Calculated properties

Formula & Symmetry & Functional & Result & experimental value \\
\hline
AgTcCl$_{4}$ & P$\bar{1}$ & r2SCAN+rVV10 & conduction-band effective mass at 15° from the c axis 8.0 mₑ; electron effective mass at 17° from the normal to the bc plane 12 mₑ & - \\
ScTaRh2Sb2 & Pmn21 & r²SCAN & number of electrons in occupied 5s states per Sb atom 1.5; mean energy of the filled antimony 5s states measured from the valence band edge -10.26 eV; number of electrons in occupied 5p states per Sb atom 3.6; mean energy of the filled antimony 5p states measured from the valence band edge -3.64 eV & - \\
Cs$_{2}$TlInI$_{6}$ & R$\bar{3}$ & r2SCAN+rVV10 & calculated minimum direct energy gap 1.78 eV; calculated band gap with SOC 1.25 eV & - \\
Rb$_{6}$AtCl$_{5}$ & C2/m & r2SCAN with spin–orbit coupling & VB spin splitting 0.00 meV; spin-splitting coefficient α$_{VB}$ 0.00 eV Å; conduction-band spin splitting 0.00 meV; k-linear conduction-band spin-splitting coefficient 0.00 eV Å & - \\
ZrO(SO4) & Pnma & r2SCAN with spin–orbit coupling & VB spin splitting 0.00 meV; spin-splitting coefficient α$_{VB}$ 0.00 eV Å; conduction-band spin splitting 0.00 meV; k-linear conduction-band spin-splitting coefficient 0.00 eV Å & - \\
Pd$_{2}$Pt$_{12}$B$_{5}$ & C2/m & r²SCAN & atomic volume 13.7 Å3/atom & - \\
Mn4OF8 & Cc & r2SCAN+U & hull distance 82 meV/atom; D$_{calc}$ 3.62 g/cm^3 & - \\
Sr2AuGa3 & P-6m2 & r²SCAN & number of electrons in occupied 5d states per Au atom 9.7; occupied Au 5d band centre relative to E$_{F}$ -4.92 eV; number of electrons in occupied 4s states per Ga atom 1.3; occupied Ga 4s band centre relative to E$_{F}$ -6.35 eV; number of electrons in occupied 4p states per Ga atom 2.6; occupied Ga 4p band centre relative to E$_{F}$ -2.15 eV & - \\
C$_{2}$H$_{4}$LiO$_{5}$P & P2$_{1}$/c & r2SCAN with spin–orbit coupling & VB spin splitting 0.00 meV; spin-splitting coefficient α$_{VB}$ 0.00 eV Å; conduction-band spin splitting 0.00 meV; k-linear conduction-band spin-splitting coefficient 0.00 eV Å & - \\
MnNiPdPt & Pmmm & r²SCAN & number of electrons in occupied 5d states per Pt atom 9.1; occupied Pt 5d band centre relative to E$_{F}$ -3.34 eV & - \\
Ba$_{7}$Pd$_{2}$In$_{2}$ & Cmmm & r²SCAN & hyperbolic bandwidth 0.00 eV; average interband dielectric loss factor ε″ over the 800–2500 nm band 21 & - \\
MgFeInO$_{4}$ & Imma & r2SCAN+U & calculated band gap 3.03 eV & - \\
Ho$_{3}$AuO$_{6}$ & P$\bar{1}$ & r²SCAN & shortest Au–O distance 1.99 Å; shortest Ho–O distance 2.20 Å & - \\
SrPt2GeSi & P4/nmm & r²SCAN & real relative permittivity (n² − k²) at 633 nm -7.6; Im(ε) at 633 nm 13 & - \\
NbRhIn & Immm & r²SCAN & worst-axis ρ$_{0λ}$ 21.8 ×10⁻¹⁶ Ω m² & - \\
AlF$_{3}$ & Im$\bar{3}$ & HSE & calculated band gap 10.41 eV & AlF3 (R-3c): band gap = 11.0 eV (approximate value) \\
Mn$_{6}$Zn$_{2}$CN & P4/mmm & r²SCAN & σ$_{abs}$/V for a small spherical nanoparticle in water at λ = 400–700 nm 15 μm²/μm³; σ$_{abs}$/V for a small spherical nanoparticle in water at λ = 700–1350 nm 6.2 μm²/μm³ & - \\
CrTiSnO$_{6}$ & P4$_{2}$nm & r2SCAN+U & D$_{calc}$ 5.44 g/cm^3 & - \\
Mg$_{6}$HgPb$_{2}$ & P$\bar{6}$2m & r²SCAN & electronic density of states N(E$_{F}$) with SO coupling 0.19 per eV per atom & - \\
C$_{10}$H$_{15}$Br$_{2}$Cl$_{3}$O & P2$_{1}$ & r2SCAN+rVV10 & VB1–VB2 splitting 0.00 eV & - \\
YPu$_{3}$O$_{8}$ & R$\bar{3}$m & r2SCAN+U & density of states at the Fermi level 0.28 per eV per atom & - \\
SrSnSe$_{2}$ & P2$_{1}$/c & HSE & calculated minimum direct energy gap 1.53 eV; calculated band gap with SOC 1.43 eV; calculated direct gap E$_{g}$,dir with spin-orbit coupling included 1.48 eV & - \\
Au$_{3}$NbSe$_{4}$ & P$\bar{4}$3m & r2SCAN+rVV10 & bulk-to-shear modulus ratio 2.05; compressional wave velocity 2.78 km/s; sound velocity v$_{T}$ (shear mode) 1.51 km/s; average sound speed v$_{avg}$ 1.68 km/s; Θ$_{D}$ 167 K; minimum lattice thermal conductivity κ$_{min}$ 0.36 W/(m·K) & - \\
MgAu$_{3}$ & I4/mmm & r²SCAN & bare conduction-electron plasma energy E$_{p}$ 6.83 eV; lowest of the three principal unscreened plasma energies 5.66 eV; plasmonic quality factor −ε$_{1}$/ε$_{2}$ at 633 nm 1.7; solar absorptance at zero transmittance 22 %; visible transmittance T$_{vis}$ at a film thickness of 10 nm 38 %; hyperbolic bandwidth 0.00 eV & - \\